Simulation summary

crystal & symmetry & system & method & result \\
\hline
LiMgSbO4 & Imma & temperature: 300 & Boltzmann equation in PET-MAD, on a structure that the potential relaxed and DFT didn't & proportion of lattice thermal conductivity due to interband phonon tunnelling at 300 K (Boltzmann transport, machine-learned interatomic potential) 3 %; 4ph share of the total scattering rate of heat-carrying phonons at 300 K (phonon BTE with an ML potential) 3 %; phonon MFP at 50% of cumulative κL at 300 K from the Boltzmann transport equation with an MLIP 42.5 nm \\
SrPt2Al2 & I4/mmm & - & DFT (r2SCAN) & solar absorption efficiency of a flat surface 30 %; Q_LSP (−ε′/ε″) at 633 nm 1.10; reflectance R at λ = 633 nm 74 %; visible light transmittance of a film 10 nm thick 35 % \\